CaAl2S4 (space group Fddd), (121) surface by DFT-r2SCAN -> surface energy 0.5 J/m²
Ca4AlTaO8(010) surface (space group P21/c, #14) by DFT-r2SCAN -> surface energy 1.2 J/m²